| Crystal | Symmetry | System | Theory | Remark | Result |
|---|---|---|---|---|---|
| diamond cubic Si | Fd-3m | C on Si's site next to Zn on Si's site, charge -1, Cs but nearly C3v symmetry, atom: the defect's C, with 3 Si and 1 Zn as neighbours | r²SCAN | - | Einstein wavenumber ν̃_E in the stiffest direction with the remaining atoms held fixed 615 1/cm; middle principal Einstein frequency of the atom with the rest of the lattice held fixed 604 1/cm; ν̃_E (softest axis, all other atoms fixed) 489 1/cm |
| non-crystalline In-Zn oxide of metal composition In:Zn = 1:3 | - | O atom (bonded to 1 In and 3 Zn; 3.04 Å from the defect) at interstitial H (charge +1; as a hydroxyl; nearest metals Zn at 2.1 Å, Zn at 2.4 Å, In at 2.6 Å, In at 2.7 Å and Zn at 2.7 Å) | r²SCAN | such values missed their lab check; a learned potential made the glass; includes a lasting rearrangement of the glass; the sign means little, as η is near 1 | oxygen-17 quadrupolar coupling C_Q 1.22 MHz; EFG tensor asymmetry 0.96 |
| the reaction Ru(CH2CHCH2)2(cod)(g) + 39 O3(g) → Ru(s) + 14 CO2(g) + 39 O2(g) + 11 H2O(g) | - | cod: 1,5-cyclooctadiene | optB88-vdW//rev-vdW-DF2 | this method missed its lab check, putting depositions too far uphill | ZPE-uncorrected reaction energy (electronic energies only) -134.49 eV; ΔG at 200 °C with each gas at 1 bar -150.89 eV; ΔG at 300 °C with each gas at 1 bar -154.44 eV; ΔG at 400 °C with each gas at 1 bar -157.90 eV |
| gaseous Al2Me6 | - | name: trimethylaluminium dimer | binary-encounter-Bethe (BEB) theory on Hartree-Fock orbitals with an ωB97M-V threshold | not checked against measurements | ⟨σ_ion v⟩ for Maxwellian electrons at kT_e = 2 eV 5.4e-16 m³/s; ⟨σ_ion v⟩ for Maxwellian electrons at kT_e = 3 eV 4.6e-15 m³/s; ⟨σ_ion v⟩ for Maxwellian electrons at kT_e = 5 eV 3.1e-14 m³/s; ⟨σ_ion v⟩ for Maxwellian electrons at kT_e = 10 eV 1.7e-13 m³/s |